Computed values

- Y2Ni2Pt5Cu intermetallic (space group P4/mbm, no. 127): DFT-r2SCAN average Bader volume of Y 13.3 Å³, average Bader volume of Ni 11.1 Å³, average Bader volume of Pt 19.9 Å³, average Bader volume of Cu 12.6 Å³